According to TASK, a near-interface N vacancy complexed with 2 F atoms for SiO2 on the polar faces of GaN (1.3 Å into the GaN from interface 1, the Ga face, (0001), of GaN against SiO2) (remark: one site in one model; shallow levels aren't counted) has a most stable defect charge state with the Fermi energy at the valence-band maximum of GaN of 1 e and a thermodynamically stable charge state at EF = E_CBM in GaN of -1 e.